DFT results

According to GGA-PBEsol, the (010) facet of Mg₃Se₂S in Cmc2₁, #36 (d_slab = 3.6 Å) has an E_vac − E_CBM of 3.0 eV.
According to r²SCAN, the (010) surface of MgZn3O4 in Cm (8.1 Å film) has an E_vac − E_CBM of 3.9 eV.
When CdS (P63mc) is measured, the electron affinity is 4.5 eV (approximate value). At the GGA-PBEsol level, the (001) facet of rocksalt cadmium sulfide (d_slab = 16.2 Å) shows an E_vac − E_CBM of 5.0 eV.
At the PBE0@PBE level, the (112̄0) facet of AlBN₂ in P3m1, #156 (d_slab = 7.1 Å) shows an E_vac − E_CBM of 2.2 eV.
According to HSE06@PBE, a sheet of BiSbTe₃ in R3m, #160 (1L nanosheet) (remark: doubtful) has an E_vac − E_CBM of 4.0 eV.
In the lab, ZrO2 (phase not stated) shows an electron affinity of 2.07 eV. According to HSE06@PBE, the (001) facet of monoclinic zirconia in P2₁/c, #14 (d_slab = 7.8 Å) has an E_vac − E_CBM of 2.6 eV.
According to vdW-DF-cx, the (101̄0) facet of magnesium telluride (MgTe) in P6₃mc, #186 (d_slab = 4.0 Å) has an E_vac − E_CBM of 2.7 eV.
At the GGA-PBE level, a sheet of PdPtS₄ in P2/m, #10 (2-layer) shows an E_vac − E_CBM of 5.1 eV.
According to DFT-LDA, a neutral arsenic-on-phosphorus antisite (As_P) (site 1 of 3) in a sheet of ordered SiAs₀.₅P₀.₅ (36-atom simulation cell) (remark: doubtful) has an E_vac − E_CBM of 4.1 eV.
According to HSE06@PBE, a sheet of ordered Sn₀.₅Ge₀.₅S in P2₁/m, #11 (2-layer) has an E_vac − E_CBM of 3.7 eV.
At the GGA-PBE level, the (100) facet of ordered In₀.₄Ga₀.₆As in Imm2, #44 (d_slab = 6.3 Å) shows an E_vac − E_CBM of 4.5 eV.
According to r²SCAN, the (010) facet of ordered AlAs₀.₅P₀.₅ in Pmc2₁, #26 (d_slab = 13.6 Å) has an E_vac − E_CBM of 4.0 eV.
At the GGA-PBEsol level, a sheet of W2MoS6 shows an E_vac − E_CBM of 4.0 eV.
At the HSEsol level, aluminum replacing boron (Al_B) in a sheet of boron antimonide (BSb) (1 of 16 replaced) (remark: doubtful: the step to a band edge, which was taken from another method's bands, may not hold here) shows an E_vac − E_CBM of 4.0 eV.
According to GGA-PBEsol, the (112̄0) facet of NbCuO₃ in R3̄c, #167 (d_slab = 5.1 Å) has an E_vac − E_CBM of 4.2 eV.
When BaSe (cubic, Fm-3m) is measured, the electron affinity is 0.95 eV (298 K). According to r2SCAN+D3(BJ), the (001) facet of rocksalt barium selenide in Fm3̄m, #225 (d_slab = 6.7 Å) has an E_vac − E_CBM of 1.8 eV.